Calculated properties

## α-cristobalite SiO₂(101) with single silanols (one OH per surface Si) at 4.9 per nm², reaction O-H* + O-ZrCl3* → (O)2ZrCl2* + HCl (later ligand exchange; following O-H* + ZrCl4 → O-ZrCl3* + HCl; the grafted Zr is bonded to one O and one OH of the surface), 1.63 nm² simulation cell
transition-state theory on r²SCAN+rVV10 results
remark: this method missed its lab check on barriers; the products lie above the transition state
log₁₀ of the first-order rate constant for barrier crossing at 100 °C, in s⁻¹: 5.6
log₁₀ of the first-order rate constant for barrier crossing at 200 °C, in s⁻¹: 7.2
log₁₀ of the first-order rate constant for barrier crossing at 300 °C, in s⁻¹: 8.2
log₁₀ of the first-order rate constant for barrier crossing at 400 °C, in s⁻¹: 8.9

## hydroxylated HfO₂(-111) of the monoclinic phase, with 2.3 terminal and 2.3 bridging OH groups per nm², reaction O-H* + SnCl4 → O-SnCl3* + HCl (first ligand exchange), computational cell spanning 1.31 nm^2
RPBE//r²SCAN+rVV10 results
remark: not checked against measurements
ΔE_ads of the pre-reaction complex (negative when bound): 0.08 eV
ΔE_rxn (separated reactants → separated products): 0.73 eV
final-state energy with the by-product desorbed, referenced to the isolated reactants (best site found): 0.42 eV
reaction energy ΔE from non-interacting reactants to adsorbed products, desorption not included: 0.81 eV
desorption energy of the gaseous byproduct: -0.08 eV

## added Ir atom in a-MgSiO₃, charge state +3, E_F at midgap, averaged over the lowest-energy site of each cell
DD-PBE0 on r²SCAN geometries results
remark: not checked against measurements; a learned potential made the glass
insertion energy relative to an isolated Ir atom: -1.82 eV

## SiF₃–AsH₂ cluster model of As-doped silicon with its Si–As bond cleaved by HF₂⁻ in aqueous solution, microsolvated by 3 extra waters, 1 mol/L etchant, associative route
LC-ωPBE-D3(BJ)/SMD//B3LYP-D4 results
remark: this method missed its lab check; the change with temperature is unreliable; rough, as its top isn't a saddle
log10 of the reaction rate per bond in 1/s from the Eyring equation at 80 °C with 1 M etchant: 6.4

## otherwise H-saturated Ge(001)(2×1), reaction Si3H8(g) → Si3H7* + H* (dissociative adsorption) at the two atoms of one dimer (bare Ge and bare Ge), 2.56 nm² simulation cell
HSE06-D3(BJ)//r²SCAN+rVV10 results
remark: r2SCAN+rVV10 missed its lab check on barriers
activation energy from the adsorbed state: 0.48 eV
E_TS relative to separated reactants: -0.37 eV
backward reaction barrier: 1.83 eV
overall activation energy, largest rise from any state to a later one: 0.48 eV

## Co substituting for Al at the Σ9 (221)[1-10] symmetric tilt grain boundary in CsCl-type RuAl, one solute atom per 0.80 nm²
RPBE results
remark: not checked against measurements; the fracture surfaces are metastable
solute-induced change in the work of separation per solute atom in the Rice-Wang model, lowest-energy site on either fracture surface (negative = embrittling): 0.15 eV

## ordered Hf₀.₅Zr₀.₅O₂ in Pc, No. 7, Sr-Y pair (Sr(Hf)–Y(Hf)), polar orthorhombic phase, Hf and Zr in alternate (001) planes, charge 0, spin 1/2, about C1 symmetry, nucleus: Zr with 7 O at 2.08 to 2.30 Å, 2.11 Å from the atom with the most spin
DFT-HSE06 results
remark: a lower, rearranged state exists
C_Q(⁹¹Zr): -32.5 MHz
nuclear quadrupole coupling asymmetry η: 0.45
net spin within the atom's Voronoi cell: -0.012 electrons
l = 0 projected spin population in the atom's PAW sphere: -0.002 electrons
p-projected spin magnetization within the atom's PAW sphere: -0.001 electrons
integrated d spin density inside the atomic PAW sphere: -0.010 electrons

## zinc-blende GaAs in F-43m, No. 216, Ga-O pair (Ga(As)–O(As)), charge 0, spin 1/2, about C1 symmetry, nucleus: Ga with 1 Ga at 2.37 Å and 3 As at 2.46 to 2.48 Å, 2.37 Å from the atom with the most spin
PBEsol on HSE06 geometries results
remark: rough, as it's sensitive to the k-mesh; the isotropic part lacks core polarization
⁶⁹Ga isotropic hyperfine coupling: -42.7 MHz
axial hyperfine coupling constant b of ⁶⁹Ga (with A∥ = a + 2b): -0.57 MHz

## zinc-blende BN, C-S pair (C(N)–S(N)), lowest-energy configuration for each charge state
DFT-r2SCAN results
remark: not checked against measurements
defect relaxation volume in charge state +1 at E_F = E_VBM: 11.1 Å^3
relaxation volume for q = +1, E_F at the CBM: 11.6 Å^3
minimum dE_f/dε over defect orientations for biaxial tensile strain in the (001) plane, q = +1, E_F at the VBM: -454 meV/%
biaxial strain coefficient of the defect formation energy ((001) plane, tensile positive), highest value over all orientations, charge state +1, Fermi energy at the valence-band edge: -373 meV/%
dE_f/dε for uniaxial stress ∥ [110] (ε > 0 in tension, q = +1, E_F = E_VBM, min. over orientations): -231 meV/%
maximum strain derivative of the defect formation energy over orientations, uniaxial tension along [110], charge state +1, Fermi level at the VBM: -145 meV/%

## a free-standing (-111) film of 6 cation layers cut from monoclinic (P21/c) ZrO2, with 2 H2O taken up on each face, doped with 1 Ti for Zr per 44 Å² cell, dopants in the middle layers
one-shot HSE06 on r²SCAN+rVV10 orbitals and geometries results
remark: not checked against measurements
dopant solution energy (rutile TiO₂ consumed, monoclinic ZrO₂ formed): 0.452 eV per Ti

## pristine CoSi₂(111) terminated by a complete Si–Co–Si triple layer, Cl atom (bonded to Si and Co of the surface) of reacted MoOCl4 (split into Cl2MoO (on Co and Si), Cl (on Si) and Cl (on Co and Si)), areal coverage of 0.91 per square nanometer
PBEsol ΔSCF on r²SCAN+rVV10 geometries results
remark: its lab check passed, but had no case like this; other products may be lower
Cl 2p3/2 core-level binding energy relative to E_F (calibrated against one experimental peak): 198.91 eV

## Pd at the Rh/SiO₂ coincidence phase boundary, (111) plane of Rh against the O-terminated (0001) plane of α-quartz SiO₂, 0.81 nm² of interface per solute atom, surface cell ratio 13:4, relative rotation 13.9°, residual SiO₂ strain -1.5% / -1.5%
DFT-r2SCAN results
remark: not checked against measurements; an idealized interface, with no sites tried inside the SiO2
E_seg,min (from a bulk Rh substitutional site, negative if bound): -0.53 eV